PbGe3 (R3m) (on the lattice of SnGe3) was studied in HISS, where its calculated band gap equals 0.00 eV.
Within optB88-vdW, Mo2Ru2CoIrSi6 (Fmm2) (sheared by +2.4% between the [010] and [001] axes) is found to have a calculated band gap of 0.00 eV.
Mg2AuAg (Fm-3m) was studied in HSEsol, where its calculated band gap equals 0.00 eV.
Within WC+SOC, ScZnGaAl (Pmmm) is found to have a calculated band gap of 0.00 eV.
Within HSE12s+SOC, Sb2AsS2 (C2/m) is found to have a calculated band gap of 0.56 eV.
Within DFT (PBEsol), Sr2Pt3Ge (R-3m) is found to have a calculated band gap of 0.00 eV.
RbKPtC2 (P3m1) was studied in DFT-LDA, where its calculated band gap equals 0.99 eV.
Hf4AlC2Te (P-6m2) was studied in HSE06 hybrid DFT, where its calculated band gap equals 0.00 eV.
Within PBEsol+SOC, Pr2Zr2O5S2 (I4/mmm) is found to have a calculated band gap of 0.00 eV.
ordered LaSn0.25Ge0.75 (Cm) ((010) in-plane biaxial strain of -3%, no out-of-plane cell relaxation) was studied in HSE12s, where its calculated band gap equals 0.00 eV.
RbK4CuO2S (P4/mmm) was studied in DFT (PBEsol), where its calculated band gap equals 1.20 eV.
Within DFT-LDA, La2CuAgPt4Zn4 (P2/m) is found to have a calculated band gap of 0.00 eV.
CuZn2GaTe4 (I-42m) was studied in HSE06 hybrid DFT, where its calculated band gap equals 1.69 eV.
Within HSE06 hybrid DFT, RbLi2ScAs2 (P-3m1) (lattice fixed to that of RbLi2ScSb2) is found to have a calculated band gap of 1.33 eV.
Ti2CO (R3m) was studied in HSEsol, where its calculated band gap equals 0.00 eV.
Ti4Pt4PbSi3 (I-42m) (on the lattice of Ti4Pt4GeSi3) was studied in DFT (PBEsol), where its calculated band gap equals 0.90 eV.